{"compound": "NiCuAl2", "space_group": "No. 123", "method": "GGA-PBEsol", "a [angstrom]": 2.891, "unit-cell parameter c [angstrom]": 5.876, "crystal density [g cm⁻³]": 5.958, "average nearest-neighbour interatomic distance [angstrom]": 2.499, "minimum distance between any two atoms [angstrom]": 2.481}
{"compound": "ScGaO3", "space_group": "C2/m", "system": "(100) surface, 19.0 Å film", "method": "GGA-PBE", "ionization potential [eV]": 6.45}
{"compound": "Sc4SeS5", "system": "ultrathin sheet", "method": "HSE06 hybrid DFT", "remark": "doubtful", "conduction band minimum below the vacuum level [eV]": 5.01}
{"compound": "TiMoS4", "space_group": "P-6m2", "system": "neutral S vacancy (next to 3 Ti), 24-atom cell", "method": "r²SCAN+D3(BJ)", "average outward movement of the atoms coordinating the defect site [angstrom]": 0.239, "maximum atomic displacement in the host lattice [angstrom]": 0.681}